compound	system	functional	remark	Sn 3d BE(defective) − BE(pristine), initial state only, 2-atom mean for the lower-valued of 2 kinds of site at 3.2 Å from the defect centre [eV]	initial-state ΔE_B(Sn 3d) w.r.t. perfect crystal (avg. of 2 atoms at r = 3.2 Å from defect center, higher-valued of 2 site types at this r) [eV]	Sn 3d binding energy shift relative to defect-free bulk in the initial-state approximation (single atom 4.1 Å from the defect centre) [eV]	Sn 3d binding energy shift relative to defect-free bulk in the initial-state approximation (single atom 4.2 Å from the defect centre) [eV]	Sn 3d binding energy shift relative to defect-free bulk in the initial-state approximation (single atom 4.8 Å from the defect centre) [eV]	Sn 3d binding energy shift relative to defect-free bulk in the initial-state approximation (single atom 5.0 Å from the defect centre) [eV]
α-SnO	sodium dopant on a tin site next to an yttrium dopant on a tin site, charge 0	r2SCAN meta-GGA	such values missed their lab check, which had only other elements	-0.24	-0.17	-0.23	-0.08	0.19	-0.22